* alpha-Al2O3 [R-3c], Mn on Al's site, charge +1, spin 3/2, about C3 symmetry, nucleus: Mn with 6 O at 1.87 to 1.92 Å, part of the defect and with the most spin: DFT-HSE06 (remark: transition-metal guests' couplings missed their lab check; the orbital term is left out, and may be large) principal ⁵⁵Mn hyperfine value (smallest in size) -120 MHz, principal ⁵⁵Mn hyperfine value (middle in size) -123 MHz, principal ⁵⁵Mn hyperfine value (largest in size) -123 MHz, core-polarization part of the isotropic ⁵⁵Mn hyperfine coupling -252 MHz
* diamond cubic silicon, gallium–manganese defect pair (Ga_Si–Mn_i), charge +1, spin 5/2, about C3v symmetry, nucleus: Mn with 1 Ga at 2.47 Å and 9 Si at 2.52 to 2.82 Å, part of the defect and with the most spin: DFT-HSE06 (remark: transition-metal guests' couplings missed their lab check; the orbital term is left out, and may be large) principal ⁵⁵Mn hyperfine value (smallest in size) -89.2 MHz, principal ⁵⁵Mn hyperfine value (middle in size) -89.2 MHz, principal ⁵⁵Mn hyperfine value (largest in size) -91.5 MHz, core-polarization part of the isotropic ⁵⁵Mn hyperfine coupling -207 MHz